cubic PtAg₇ (No. 225) by Meep, on r2SCAN → image contrast of the mask's dense lines 96.0 %, mask-induced best-focus difference between two pitches 10.6 nm
MnIr2 (Cm) by Meep, on r2SCAN → image contrast of the mask's dense lines 92.5 %, mask-induced best-focus difference between two pitches 11.7 nm
rhombohedral Tm₃Rh₄Cd (No. 166) by Meep, on r2SCAN → image contrast of the mask's dense lines 94.9 %, mask-induced best-focus difference between two pitches 7.3 nm
orthorhombic CaMgBi (No. 62) by Meep, on r2SCAN+rVV10 → image contrast of the mask's dense lines 93.4 %, mask-induced best-focus difference between two pitches 15.5 nm
rhombohedral La₅Fe₂B₆ (No. 166) by Meep, on r2SCAN+rVV10 → image contrast of the mask's dense lines 93.9 %, mask-induced best-focus difference between two pitches 10.8 nm
hexagonal CrRh₃ (No. 187) by Meep, on r2SCAN → image contrast of the mask's dense lines 91.9 %, mask-induced best-focus difference between two pitches 15.2 nm
monoclinic LiAg₆Cd (No. 12) by Meep, on r2SCAN → image contrast of the mask's dense lines 95.4 %, mask-induced best-focus difference between two pitches 15.4 nm
hexagonal V₅Ge₃ (No. 193) by Meep, on r2SCAN+rVV10 → image contrast of the mask's dense lines 96.0 %, mask-induced best-focus difference between two pitches 5.1 nm
hexagonal CaGdPd₂As₂ (No. 194) by Meep, on r2SCAN → image contrast of the mask's dense lines 96.9 %, mask-induced best-focus difference between two pitches 6.6 nm
hexagonal Au₂InGa₂ (No. 194) by Meep, on r2SCAN → image contrast of the mask's dense lines 94.0 %, mask-induced best-focus difference between two pitches 14.5 nm
monoclinic MgBi₂ (No. 12) by Meep, on r2SCAN+rVV10 → image contrast of the mask's dense lines 93.1 %, mask-induced best-focus difference between two pitches 16.9 nm
TiW2Re (Immm) by Meep, on r2SCAN → image contrast of the mask's dense lines 90.1 %, mask-induced best-focus difference between two pitches 12.1 nm